Calculated properties

WTi2VC4, (11-20)-oriented film, roughly 8 Å in thickness, outermost Ti sites occupied by Nb by DFT-r2SCAN → work function 4.13 eV
(100) Zr4IrGa surface in I422, no. 97, slab thickness = 9.9 Å by optB88-vdW (remark: doubtful: it includes the strain energy of another functional's geometry) → specific surface energy 2.07 J m⁻²
Hf4Bi2SbP in P-3m1, no. 164 by DFT-r2SCAN → density of states N(E) averaged over approximately E_F ± 0.4 eV 0.296 states/eV per atom
Ta2NbN3 in P63/mmc, no. 194, substitutional antimony on the tantalum site (SbTa), substitution level 1/16 by DFT-r2SCAN → ΔE_sub 6.01 eV
Mg3Zn4S2Se5 in R3m, no. 160, neutral sulfur self-interstitial (S_i), 42-atom simulation cell by DFT-r2SCAN → greatest distance moved by any host atom 1.300 angstrom
MgGeN2 in I-42d, no. 122 by DFT-r2SCAN → hole eff. mass (directional harmonic avg.) 0.590 m_0
SrMg6Ge2 in P4/mmm, no. 123, substitutional zinc on the germanium site (ZnGe), substitution level 1/8 by MS-B86bl (remark: doubtful: it includes the strain energy of another functional's geometry) → ΔE_sub 0.53 eV
Mg2Cd3S5 in R3m, no. 160, substitutional lithium on the magnesium site (LiMg) (site 1 of 2), substitution level 1/8 by DFT-r2SCAN → a-axis length 4.080 angstrom, lattice parameter c 50.29 angstrom, mean distance between the dopant and its 4 nearest neighbours 2.458 angstrom, atomic volume change ΔΩ/Ω_0 -0.497 %